With r2SCAN+rVV10, we obtain for W_5/h-La₂O₃(0001) (bare) (most stable isomer lying flat on the surface) (remark: the flat form isn't level) a minimum W–W distance within the cluster of 2.33 Å, a shortest bond length to surface O of 1.98 Å, a total Bader charge of the cluster of 0.72 e, a sum of the Hirshfeld spin moments of the cluster atoms of 0.1 μ_B and a cluster–support adhesion energy, E_adh (gas-phase cluster fixed in the adsorbed geometry as reference, positive for binding) of 9.34 eV.